Crystal; Functional; Result
oxygen on Ir(111) at +5% strain; HSE06 (VASP); "O adsorption energy at 1/4 ML -1.38 eV; change in work function at 1/4 ML 0.15 eV"
O adsorbed on monolayer Re on Ni/Pd(111) under -4.9% strain; r2SCAN (our DFT code); "O adsorption energy at 1/4 ML -3.16 eV; O adsorption energy from 1/4 to 1/2 ML -3.10 eV; O adsorption energy from 1/2 to 1 ML -2.89 eV; upright O vibration at 1/4 ML 564 cm⁻¹"
oxygen on Al_ML/Zr(0001); PET-MAD (a learned potential); "O adsorption energy at 1/4 ML -5.60 eV; O adsorption energy from 1/4 to 1/2 ML -5.75 eV; O adsorption energy from 1/2 to 1 ML -6.00 eV; upright O vibration at 1/4 ML 246 cm⁻¹"
atomic oxygen on the Pb(111) surface; r2SCAN (our DFT code, four layers); "O adsorption energy at 1/4 ML -1.44 eV; O adsorption energy from 1/4 to 1/2 ML -1.48 eV; O adsorption energy from 1/2 to 1 ML -1.56 eV; change in work function at 1/4 ML 0.22 eV"
atomic oxygen on the Cu–Cu–V(110) surface strained by +2%; PET-MAD (a learned potential); "O adsorption energy at 1/4 ML -3.19 eV; O adsorption energy from 1/4 to 1/2 ML -2.25 eV; O adsorption energy from 1/2 to 1 ML -0.313 eV; upright O vibration at 1/4 ML 216 cm⁻¹"
atomic oxygen on the Os(0001) surface; BEEF-vdW (VASP, free layers: 2, k points: 12, layers: 6, spin orbit: False); "O adsorption energy at 1/4 ML -2.57 eV; O adsorption energy from 1/4 to 1/2 ML -1.93 eV; change in work function at 1/4 ML -0.07 eV; upright O vibration at 1/4 ML 494 cm⁻¹"
oxygen on a monolayer of Re on Ru on Re(0001) at +2% strain; PET-MAD (a learned potential); "O adsorption energy at 1/4 ML -4.79 eV; O adsorption energy from 1/4 to 1/2 ML -4.73 eV; O adsorption energy from 1/2 to 1 ML -3.95 eV; upright O vibration at 1/4 ML 524 cm⁻¹"
oxygen on the (111) face of silver subjected to +3.6% strain; BEEF-vdW (Quantum ESPRESSO); "O adsorption energy at 1/4 ML -0.321 eV; O adsorption energy from 1/4 to 1/2 ML 0.506 eV; change in work function at 1/4 ML 1.14 eV; upright O vibration at 1/4 ML 308 cm⁻¹"
oxygen on the (0001) face of yttrium subjected to -2% strain; the mean of r2SCAN and BEEF-vdW; "O adsorption energy at 1/4 ML -6.24 eV; O adsorption energy from 1/4 to 1/2 ML -6.29 eV; O adsorption energy from 1/2 to 1 ML -6.49 eV; energy of swapping the top two layers under oxygen 0.00 eV/atom"
oxygen on Tc_ML/Au(111); HSE06 (VASP); O adsorption energy at 1/4 ML -4.80 eV
atomic oxygen on the Pd(111) surface; BEEF-vdW (VASP); "O adsorption energy at 1/4 ML -1.11 eV; change in work function at 1/4 ML 0.62 eV"
oxygen on the (0001) face of ruthenium subjected to +1% strain; the mean of r2SCAN and BEEF-vdW; "O adsorption energy at 1/4 ML -2.93 eV; O adsorption energy from 1/4 to 1/2 ML -2.29 eV; O adsorption energy from 1/2 to 1 ML -1.75 eV; change in work function at 1/4 ML 0.25 eV; upright O vibration at 1/4 ML 466 cm⁻¹; energy of swapping the top two layers under oxygen 0.00 eV/atom"
O adsorbed on monolayer Al on Cu/Nb(110) under +1.7% strain; PET-MAD (a learned potential); "O adsorption energy at 1/4 ML -5.19 eV; O adsorption energy from 1/4 to 1/2 ML -5.44 eV; O adsorption energy from 1/2 to 1 ML -5.85 eV; upright O vibration at 1/4 ML 306 cm⁻¹"
oxygen on the (111) face of platinum subjected to -2.5% strain; PET-MAD (a learned potential); "O adsorption energy at 1/4 ML -1.91 eV; O adsorption energy from 1/4 to 1/2 ML -1.05 eV; O adsorption energy from 1/2 to 1 ML 0.299 eV; upright O vibration at 1/4 ML 482 cm⁻¹"
oxygen on Rh(111) at +2.5% strain; PET-MAD (a learned potential); "O adsorption energy at 1/4 ML -3.14 eV; O adsorption energy from 1/4 to 1/2 ML -2.57 eV; O adsorption energy from 1/2 to 1 ML -1.68 eV; upright O vibration at 1/4 ML 485 cm⁻¹"
O/Al(1 ML)/Zn/Al(111) system subjected to -2.5% strain; HSE06 (our DFT code, free layers: 2, k points: 16, layers: 6); "O adsorption energy at 1/4 ML -4.47 eV; O adsorption energy from 1/4 to 1/2 ML -4.49 eV; O adsorption energy from 1/2 to 1 ML -4.86 eV; change in work function at 1/4 ML 0.19 eV"
O/Rh(1 ML)/Ag/Rh(111) system subjected to +2% strain; PET-MAD (a learned potential); "O adsorption energy at 1/4 ML -3.74 eV; O adsorption energy from 1/4 to 1/2 ML -2.98 eV; O adsorption energy from 1/2 to 1 ML -1.79 eV; upright O vibration at 1/4 ML 489 cm⁻¹"
oxygen on the (110) face of tantalum subjected to -3.5% strain; the mean of r2SCAN and BEEF-vdW; "O adsorption energy at 1/4 ML -4.79 eV; change in work function at 1/4 ML -0.31 eV; energy of swapping the top two layers under oxygen 0.00 eV/atom"
oxygen on the (0001) face of beryllium subjected to +2% strain; PET-MAD (a learned potential); "O adsorption energy at 1/4 ML -4.65 eV; O adsorption energy from 1/4 to 1/2 ML -4.89 eV; O adsorption energy from 1/2 to 1 ML -4.09 eV; upright O vibration at 1/4 ML 440 cm⁻¹"
oxygen on a monolayer of W on Ru(0001) at +1% strain; the mean of r2SCAN and BEEF-vdW; "O adsorption energy at 1/4 ML -4.26 eV; change in work function at 1/4 ML -0.12 eV; energy of swapping the top two layers under oxygen 0.41 eV/atom"
oxygen on a monolayer of Ir on Rh on Re(0001); PET-MAD (a learned potential); "O adsorption energy at 1/4 ML -3.26 eV; O adsorption energy from 1/4 to 1/2 ML -2.50 eV; O adsorption energy from 1/2 to 1 ML -1.17 eV; upright O vibration at 1/4 ML 490 cm⁻¹"
atomic oxygen on the Mo(110) surface; BEEF-vdW (Quantum ESPRESSO); "O adsorption energy at 1/4 ML -4.04 eV; O adsorption energy from 1/4 to 1/2 ML -3.84 eV; change in work function at 1/4 ML 0.18 eV; upright O vibration at 1/4 ML 477 cm⁻¹"
oxygen on Rh_ML/Os(0001); the mean of r2SCAN and BEEF-vdW; "O adsorption energy at 1/4 ML -1.86 eV; O adsorption energy from 1/4 to 1/2 ML -1.35 eV; O adsorption energy from 1/2 to 1 ML -0.781 eV; change in work function at 1/4 ML 0.89 eV; upright O vibration at 1/4 ML 500 cm⁻¹; energy of swapping the top two layers under oxygen 0.10 eV/atom"
O adsorbed on monolayer Rh on Os/Pt(111); PET-MAD (a learned potential); "O adsorption energy at 1/4 ML -2.76 eV; O adsorption energy from 1/4 to 1/2 ML -2.30 eV; O adsorption energy from 1/2 to 1 ML -1.38 eV; upright O vibration at 1/4 ML 443 cm⁻¹"
oxygen on Be_ML/Ni(111); PET-MAD (a learned potential); "O adsorption energy at 1/4 ML -5.62 eV; O adsorption energy from 1/4 to 1/2 ML -5.77 eV; O adsorption energy from 1/2 to 1 ML -5.20 eV; upright O vibration at 1/4 ML 489 cm⁻¹"
oxygen on the (110) face of iron subjected to +3% strain; the mean of r2SCAN and BEEF-vdW; "O adsorption energy at 1/4 ML -3.45 eV; O adsorption energy from 1/4 to 1/2 ML -2.43 eV; O adsorption energy from 1/2 to 1 ML -1.47 eV; change in work function at 1/4 ML 0.58 eV; upright O vibration at 1/4 ML 461 cm⁻¹; energy of swapping the top two layers under oxygen 0.00 eV/atom"
oxygen on a monolayer of Zn on Re(0001) at +6.5% strain; PET-MAD (a learned potential); "O adsorption energy at 1/4 ML -3.50 eV; O adsorption energy from 1/4 to 1/2 ML -3.86 eV; O adsorption energy from 1/2 to 1 ML -2.15 eV; upright O vibration at 1/4 ML 317 cm⁻¹"
oxygen on a monolayer of Al on Re on Al(111); r2SCAN (our DFT code); "O adsorption energy at 1/4 ML -4.47 eV; upright O vibration at 1/4 ML 474 cm⁻¹"
O/Be(1 ML)/Co/Be(0001) system subjected to +4.5% strain; PET-MAD (a learned potential); "O adsorption energy at 1/4 ML -5.41 eV; O adsorption energy from 1/4 to 1/2 ML -5.40 eV; O adsorption energy from 1/2 to 1 ML -4.18 eV; upright O vibration at 1/4 ML 490 cm⁻¹"
O adlayer on a monolayer Ru film on Rh(111) under an imposed strain of +0.7%; PET-MAD (a learned potential); "O adsorption energy at 1/4 ML -3.96 eV; O adsorption energy from 1/4 to 1/2 ML -3.49 eV; O adsorption energy from 1/2 to 1 ML -2.58 eV; upright O vibration at 1/4 ML 523 cm⁻¹"
oxygen on the (111) face of aluminum subjected to +6% strain; PET-MAD (a learned potential); "O adsorption energy at 1/4 ML -5.40 eV; O adsorption energy from 1/4 to 1/2 ML -5.84 eV; O adsorption energy from 1/2 to 1 ML -6.40 eV; upright O vibration at 1/4 ML 352 cm⁻¹"
O/Ir(1 ML)/Pt/Ir(111) system subjected to -2.6% strain; r2SCAN (our DFT code, free layers: 2, layers: 4); "O adsorption energy at 1/4 ML -2.01 eV; O adsorption energy from 1/4 to 1/2 ML -1.35 eV; O adsorption energy from 1/2 to 1 ML -0.147 eV; change in work function at 1/4 ML 0.18 eV; upright O vibration at 1/4 ML 562 cm⁻¹"